formula, space group, system, theory, result
KLaTi2O6, P4/mmm, "neutral La vacancy, 40-atom cell", DFT (PBE), mean outward shift of the defect site's first shell of neighbours 0.097 Å; largest shift of a host atom 0.121 Å
GaAl2P3 (0 1 0) surface, No. 44, 17.4 Å thick film, PBE+D3(BJ), electron affinity 4.4 eV
NaInSe2, No. 166, "As-on-Se substitution (As_Se), 1 out of 14", DFT (PBEsol), lattice constant a 3.950 Å; lattice constant c 21.11 Å; mean distance from the doped site to its 6 nearest neighbours 2.878 Å; change in volume per atom 0.275 %
In3P2As, No. 164, "Se-on-P substitution (Se_P), 1 out of 8", rSCAN, density of states within about 0.4 eV of the Fermi level 0.377 states/eV per atom